## monoclinic Al2GaInO6 (001) surface [C2/c], thickness t = 5.2 Å
HSE12s+SOC results
remark: doubtful: it includes the strain energy of another functional's geometry
surface energy: 1.2 J/m^2

## monoclinic Co2Cu4GeO10Si [Cm]
AM05+U results
largest on-site spin moment: 2.709 μB

## LiBaBi [P63/mmc], (11-20) surface, 7.5 Å film
HSE06 results
calculated band gap: 0.4 eV

## cubic HfMgPdPt [F-43m], Hf_Pt (q = 0) center, 32-atom supercell
mBEEF results
DOS within ~0.4 eV of EF: 0.603 states/eV per atom

## tetragonal Al4CuRu [P4/mmm], V_Cu (q = 0) center, relative to the pure elements, supercell of 24 atoms
PBEsol results
E_form: 1.0 eV

## tetragonal HfO2 [P42/nmc], W_Hf center, sublattice concentration 1/16
r²SCAN+D3(BJ)-ATM results
total spin magnetic moment of the cell: 2 μB
largest on-site spin moment: 1.119 μB

## BaPdP [I41md], (100) surface, 10.9 Å film
LDA results
DOS within ~0.2 eV of EF: 0.661 states/eV per atom

## trigonal Ga3In2NiY3 [P31m], Cd_Ga center, sublattice concentration 1/9
HSE06 results
substitution energy E_sub: 0.4 eV